DFT results

Calculations on Fe$_{2}$CuInSe$_{4}$ [I-42m] with DFT (PBEsol) yield a net spin moment of 0.00 μB/atom. With PBE0, we obtain for ZnCu$_{2}$SiTe$_{4}$ [P1] (remark: doubtful: it includes the strain energy of another functional's geometry) a ΔE relative to the I-42m configuration of 6.052 meV atom⁻¹. With r2SCAN meta-GGA, we obtain for VMo$_{3}$O$_{8}$ [Pmm2] (remark: doubtful: it includes the strain energy of another functional's geometry) an E$_{f}$ of -1.99 eV atom⁻¹. Calculations on Ti$_{2}$ScAsO$_{6}$ [R3] with DFT (PBEsol) yield a near-Fermi-level density of states (DOS, window half-width ≈ 0.2 eV) of 0.394 states/eV per atom, a spin polarisation near the Fermi level of 75.41 % and a largest on-site spin moment of 0.933 Bohr magnetons. With sX-LDA, we obtain for VBaNaF$_{6}$ [P312] ((0001) plane strained biaxially by +1%) a net spin moment of 0.22 μB/atom. With r²SCAN+D3(BJ), we obtain for Sn$_{3}$TaSe$_{6}$Te$_{2}$ [P-6m2] a near-Fermi-level density of states (DOS, window half-width ≈ 0.4 eV) of 0.456 states/eV per atom. With r2SCAN meta-GGA, we obtain for AlNiBa$_{2}$ [R3m] a near-Fermi-level density of states (DOS, window half-width ≈ 0.2 eV) of 1.105 states/eV per atom and an average v$_{F}$ of 2.746 10⁵ m/s. Calculations on FeMnGe$_{2}$ [P4/mmm] ((100) plane strained biaxially by -1.5%) with r2SCAN meta-GGA (remark: doubtful: this method may have relaxed the cell to another structure than the given one) yield a V/N of 14.8 Å³ per atom. Calculations on In2AsSb [Ima2] with r2SCAN meta-GGA yield a ρ$_{calc}$ of 5.561 g/cm^3, a mean NN distance of 2.702 Å, a lattice constant a of 8.961 Å, a unit cell dimension b of 8.967 Å and a c lattice constant of 12.67 Å. Calculations on WPt6Zn [P4/mmm] with HSE06 hybrid DFT yield a near-Fermi-level density of states (DOS, window half-width ≈ 0.2 eV) of 0.276 states/eV per atom. With MACE-MPA-0 (machine-learned potential), we obtain for NaLaPb2O6 [P4/mmm] (remark: without LO-TO splitting) a highest-frequency Γ mode without LO–TO splitting of 600 cm^-1. With DFT (PBEsol), we obtain for VRb$_{2}$Br$_{5}$ [I4mm] an E$_{f}$ of -1.42 eV atom⁻¹. With PET-OMat-S (machine-learned potential), we obtain for CaNi2Pd2Al6 [Amm2] a Voigt–Reuss–Hill shear modulus of 42.03 GPa, a VRH Young's modulus of 111.6 GPa, a ν (Hill average) of 0.327, an isotropic aggregate V$_{P}$ of 5.701 km/s, a v$_{t}$ (polycrystal) of 2.889 km/s and a Debye characteristic temperature from elastic data of 383.0 K. With r2SCAN meta-GGA, we obtain for CdZn$_{7}$Ba$_{2}$ [P-4m2] a ρ$_{calc}$ of 6.165 g/cm^3, a mean NN distance of 2.824 Å, a lattice constant a of 4.533 Å and an average of the 4 shortest interatomic distances from the Cd site of 2.723 Å. Calculations on Ru$_{3}$MnTi$_{2}$ [P4/mmm] with DFT (PBEsol) yield an E$_{f}$ of -0.43 eV atom⁻¹. Calculations on CuIn$_{4}$O$_{7}$ [C2/m] (under 16 GPa) with PBEsol+DMFT yield a maximum PM-phase persistent d-shell moment of 0.739 Bohr magnetons and a highest instantaneous on-site magnetic moment of the d electrons of 0.900 Bohr magnetons.